[rMS-RPBEl] Be2Cd3STe4 (space group R3m): computed smallest direct gap = 0.903 eV
[PBEsol] CaTiF6 (space group Fm-3m): computed smallest direct gap = 4.888 eV
[GW (G₀W₀@HSE06)] Ge2BiSbSe5 (space group Cm): computed smallest direct gap = 0.562 eV
[HSE06] MgCd5Se4Te2 (space group P31m): computed smallest direct gap = 1.600 eV
[MVS] Na2HfCl2Br4 (space group C2/m): computed smallest direct gap = 4.126 eV
[LDA+SOC] HfRuI6 (space group P-31m), under biaxial strain of -1.5% in the (0001) plane: computed smallest direct gap = 0.999 eV
[LDA] AlB2P3 (space group P3m1), -1.5% axial strain in the [0001] direction (remark: doubtful: the gap is so narrow that the bands may be crossed or inverted): computed smallest direct gap = 1.420 eV
[TASK] α-PbO2-type GeO2 (space group Pbcn), +1.5% biaxial strain in the (001) plane: computed smallest direct gap = 3.288 eV [experimental value: unstrained GeO2 (rutile, P42/mnm): band gap = 4.68 eV]